First-principles data

α-cristobalite SiO2(101) with 4.9 F per nm², etch step (*O)2SiF2 + CF3(g) → (*O)SiF2• + *OCF3 (CF3• breaking the Si-O back bond, from the O side; once the site has reacted with 1 HF), 1.63 nm² cell by HSE06-D3(BJ)//r2SCAN+rVV10 (remark: not checked against measurements) => pre-reaction adsorption energy (negative = favorable) -0.14 eV, reaction energy E<sub>rxn</sub> of product formation at the best site located, referenced to infinitely separated reactants 1.47 eV